Simulation summary

According to DFT (r2SCAN), ScWTcOs (P4/nmm) has a resistivity at 300 K of 10 μΩ cm.